Within DFT-r2SCAN, N on O's site in MgZnO2 (Pmc21) (an ordered alloy, on the 2a site with 2 Mg + 2 Zn neighbours at a mean 1.98 Å) is found to have a Bader charge of the N atom (defect charge +3) of -0.27 e, a Bader charge of the N atom (defect charge +1) of -1.18 e, a Bader charge of the N atom (defect charge 0) of -1.44 e and a Bader charge of the N atom (defect charge -1) of -1.92 e.